{"formula": "NaAuH2O2", "sg": "Pm, No. 6", "case": "at 8 GPa", "xc": "GGA-PBE", "atomic volume [Å^3/atom]": 10.0}
{"formula": "TlO4Cl", "sg": "F-43m", "case": "+2.25% biaxial strain in the (110) plane", "xc": "r²SCAN", "remark": "doubtful", "directionally averaged hole effective mass (harmonic mean) [m_e]": 3.391}
{"formula": "Ca2AlNbO6", "sg": "P4/mmm, No. 123", "xc": "GGA-PBE", "formation energy from the elements [eV per atom]": -2.94}
{"formula": "ordered Cd0.6Hg0.4Te", "sg": "R3m, No. 160", "case": "at 1.5 GPa", "xc": "GGA-PBE", "relative volume change [%]": -3.839}
{"formula": "Sn2CSi5", "sg": "Cmm2, No. 35", "case": "-2.25% uniaxial strain along [010]", "xc": "revPBE+D3(BJ)", "atomic volume [Å^3/atom]": 19.5}
{"formula": "In5NP2As2", "sg": "R3m", "xc": "PET-MAD-S 1.6 (machine-learned potential)", "bulk modulus K [GPa]": 67}
{"formula": "Ta2Mo2Ge3Si5", "sg": "Amm2", "xc": "MACE-MPA-0 (machine-learned potential)", "atomic volume [Å^3/atom]": 14.6}
{"formula": "ordered LiGa0.5Al0.5O2", "sg": "C2/m, No. 12", "case": "+2% biaxial strain in the (001) plane", "xc": "r²SCAN", "calculated energy gap [eV]": 5.54}
{"formula": "W2O3Te3", "sg": "Cmmm", "xc": "GGA-PBEsol", "formation energy from the elements [eV per atom]": -0.84}
{"formula": "Cs2CuAlCl6", "sg": "P4/mmm, No. 123", "xc": "GGA-PBE", "DOS near EF (about ±0.2 eV) [states/eV per atom]": 0.106}
{"formula": "Mg4ZnS5", "sg": "I4/m", "xc": "MACE-MPA-0 (machine-learned potential)", "Hill shear modulus [GPa]": 46.26, "polycrystalline Young's modulus (Hill) [GPa]": 114.6, "elastic stiffness coefficient c11 [GPa]": 130.0, "elastic stiffness coefficient c12 [GPa]": 42.90, "elastic stiffness coefficient c13 [GPa]": 45.59, "elastic stiffness coefficient c33 [GPa]": 128.6}
{"formula": "PbSi2", "sg": "P3m1, No. 156", "xc": "PET-OMat-S (machine-learned potential)", "elastic stiffness coefficient c44 [GPa]": 25.89}